Ir (Fm-3m), kink in the A step (close-packed, with a square microfacet) on the (111) surface, unreconstructed, from the vicinal (15 13 23) surface with kinks 12.2 Å apart and terraces 8.9 Å wide by DFT-PBEsol => reduction in kink energy due to relaxation 85 meV, excess broken bonds per kink over a straight step (bond length ≤ 3.25 Å) 1